Simulation summary

Compound, Symmetry, Case, Method, Remark, Result
zinc blende GaN with Cr on 4.17% of the cation sites, -, "stress-free, one quasi-random Ga46Cr2N48 cell", DFT (LDA), not checked against measurements, unit-cell dimension a 4.458 Å
monoclinic HfO₂, -, "S-vacancy pair (S_{O}–V_{O}), on the O site with 3 Hf neighbours at a mean 2.08 Å and the O site with 3 Hf neighbours at a mean 2.08 Å, net spin 1 μB at charge +1 and 0 μB at charge 0, in a metastable form at charge 0", DFT-r2SCAN, "the host also self-traps holes; such barriers missed their lab check, and real ones can be far lower", "classical hole trapping barrier from configuration-coordinate potential energy curves, defect charge 0 before capture 2.29 eV"
amorphous In-Ga-Zn oxide (In:Ga:Zn = 1:1:4), -, "O atom (bonded to 2 Ga and 2 Zn; 3.15 Å from the defect) at interstitial H (charge -1; as H on metal; nearest metals Zn at 1.8 Å, Ga at 1.8 Å, Zn at 2.2 Å, Zn at 2.5 Å and Zn at 2.7 Å)", DFT-r2SCAN, such values missed their lab check; a learned potential made the glass; usually not the lowest form at this charge, C_Q(¹⁷O) 1.04 MHz; η (EFG) 0.41
4H-SiC, -, "Si-Ti pair (Si_{C}–Ti_{Si}), 4H polytype, charge +3, spin 1/2, on the quasi-cubic site of C and the quasi-cubic site of Si, about Cs symmetry, nucleus: Ti with 2 Si at 2.25 to 2.29 Å and 4 C at 2.33 to 2.63 Å, part of the defect and with the most spin", PBEsol on HSE06 geometries, not checked against measurements; the ground state is unsure, CQ(⁴⁷Ti) -68.5 MHz
quartz (SiO₂), #154, "F-vacancy pair (F_{O}–V_{O}), net spin 0 μB at charge +3 and 1 μB at charge +2, in a metastable form at charge +2", DD-r2SCAN, one charge is never the lowest (negative U); the pair isn't bound at some charges; an unsure charge correction; such values missed their lab check, "relaxation energy in charge state +3, from the equilibrium geometry of charge state +2 2.38 eV"
"indium zinc oxide (amorphous, 1 In per 2 Zn)", -, "Zn atom (bonded to 4 O; 3.91 Å from the defect) at an O vacancy holding two H (charge 0; as two H on metals; the missing O was bonded to 1 In and 3 Zn; nearest metals Zn at 1.9 Å, Zn at 2.0 Å, In at 2.1 Å, Zn at 2.7 Å and Zn at 2.9 Å)", DFT-r2SCAN, such values missed their lab check; a learned potential made the glass, C_Q (e²qQ/h) of ⁶⁷Zn 26.6 MHz; η (EFG) 0.63
interstitial oxygen near the interface between amorphous SiO₂ and the underlying amorphous InGaZnO₄, -, "4.7 Å into the amorphous InGaZnO4 from interface 1, bonded to 1 In + 1 O + 1 Zn at charge +2, bonded to 1 Ga + 1 In + 1 Zn at charge -2", TASK, one site in one model; not converged with the cell's size; its depth differs with its charge; the same calculation in HSE06 missed its lab check, "Hubbard U of the defect level, U_eff, with q = +1 as the middle charge state 0.80 eV; Hubbard U of the defect level, U_eff, with q = 0 as the middle charge state 1.03 eV"
"amorphous multicomponent oxide with In, Ga and Zn cations in a mole ratio of 4:1:1", -, "O atom (bonded to 4 In; to 3 In without the defect; 3.14 Å from the defect) at interstitial H (charge +1; as a hydroxyl; nearest metals Ga at 2.7 Å, In at 2.7 Å, In at 2.8 Å, In at 2.9 Å and In at 3.0 Å)", DFT-r2SCAN, "not checked against measurements; a learned potential made the glass; includes a lasting rearrangement of the glass; without the cell's charged background, about 0.2 eV higher per unit of positive charge; with the core hole its sign may differ", "initial-state oxygen 1s core-electron binding energy minus its mean value in the film without defects 0.48 eV; O 1s binding energy shift in the initial-state approximation, relative to the same atom without the defect 0.56 eV"
Mo2C, Pbcn, Pt on C's site, DFT-r2SCAN, -, net Bader charge of platinum -1.28 e; local magnetic moment on Pt 0 Bohr magnetons; trace of the relaxation volume tensor 15.7 Å^3; minimum Pt-Mo distance 2.34 Å
a-InGaZnO₄ surface at a coverage of 6.9 OH/nm², -, "band of the O-H stretch of weakly hydrogen-bonded OH bonded to Ga (one mode per cell) at the reacting site before the step O-H* + AlMe3 → O-AlMe2* + CH4, 1.2 nm² cell", DFT-PBEsol, "one small patch, and a learned potential made the glass", avg. bond length (stretching bonds) 0.985 Å
Pca2_1 ZrO₂ (110) slab in vacuum (8 cation layers), -, "polar axis c, with 3 × (O replaced by 2 F) on each face per 37 Å² cell", PBEsol on r2SCAN+rVV10 geometries, not checked against measurements; it may have no barrier to the lower form; only metastable, "E_surf (mean of both faces, relative to the crystal and free HF and H2O at 0 K) -0.9 J/m^2; E_form referenced to monoclinic P21/c bulk and free molecular HF and H₂O at 0 K -215.6 meV per cation; magnitude of the vacuum potential step across the slab 0.00 eV"
an O vacancy with added 2 F near the interface of amorphous La2O3 on amorphous HfO2, -, 0.5 Å into the amorphous HfO2 from interface 1, DFT-r2SCAN, one site in one model; shallow levels aren't counted; includes a wider rearrangement of the stack; its depth differs with its charge, stable charge state at the VBM of amorphous La₂O₃ 3 e; stable charge state at the CBM of amorphous La₂O₃ 0.00 e